Computed values

Task: estimate the r2SCAN+rVV10 result for a gain peak (mostly the antisymmetric C-H stretch of CH3 bonded to N; the lower in wavenumber of 2 such) in the infrared difference spectrum (after less before, reacting groups only, field normal to the surface, 20 cm-1 line width) of the step C-H* + Hf(NMe2)4 → C-Hf(NMe2)3* + HNMe2 on hydrogen-terminated diamond (111) surface with one H on each surface C (A_cell = 0.9 nm²) (remark: not checked against measurements; the product may have lower forms).
Answer: infrared intensity gained (per cell, as that of one line of the same height) 150 km/mol

Task: estimate the LC-ωPBE-D3(BJ)/SMD//B3LYP-D4 result for neutral hydrolysis in water of the Si–C linkage in SiF₃–C₆H₅ (cluster model of a low-k film as made or after plasma exposure) (pure water, 3 explicit water molecules added, via the associative pathway) (remark: this method missed its lab check; the change with temperature is unreliable).
Answer: log10 of the Eyring rate per bond in s⁻¹ (80 °C, in pure water) -6.2 and log10 of the Eyring rate per bond in s⁻¹ (160 °C, in pure water) -4.2